Simulation summary

We ran HSE06 hybrid DFT on Si on Hf's site next to W on Hf's site in monoclinic HfO2 [P21/c] (in its lowest form at each charge) (remark: the supercell may bias an open shell's anisotropy; its two charges lie on unlike sites or axes; not checked against measurements) and found that its (+1/0) charge transition level above the VBM at -1.5% hydrostatic volume change is 3.894 eV, its (+1/0) charge transition level above the VBM at +1.5% hydrostatic volume change is 3.830 eV, its (+1/0) charge transition level above the VBM at +2% biaxial strain in the (001) plane is 3.754 eV, its ε(+1/0) − E_VBM under [100] uniaxial stress at -1% strain is 3.888 eV and its ε(+1/0) − E_VBM under [100] uniaxial stress at +1% strain is 3.823 eV.
We ran HSE06 hybrid DFT on a F–Sn defect pair (F_{i}–Sn_{Ga}) in gallium mononitride (lowest-energy configuration for each charge state) (remark: not checked against measurements) and found that its (+1/0) charge transition level above the VBM at -1.5% hydrostatic volume change is 0.140 eV, its (+1/0) charge transition level above the VBM at +1.5% hydrostatic volume change is 0.260 eV, its (+1/0) charge transition level above the VBM at -2% biaxial strain in the (001) plane is 0.225 eV, its (+1/0) charge transition level above the VBM at +2% biaxial strain in the (001) plane is 0.051 eV, its Fermi level above E_V at which the stable charge state changes between +1 and 0, for the lowest-energy defect orientation at -1% strain under uniaxial stress along [100] is 0.167 eV and its Fermi level above E_V at which the stable charge state changes between +1 and 0, for the lowest-energy defect orientation at +1% strain under uniaxial stress along [100] is 0.173 eV.